DFT-r2SCAN predicts that the recoil ejection of H2O from the surface of rearranged form of amorphous HfO2 with F, then modified (added HF: 1.7 per nm²) (kick along the outward normal to the group H2O as a whole, which has 1 O-Hf bond to the surface and whose O lies 0.58 Å below the highest atom, 1.19 nm² cell at 0 K) (remark: a learned potential made the glass; on a coarse k-mesh that may miss the band edges) has a theoretical band-gap energy of the slab before the impulse is applied of 4.36 eV.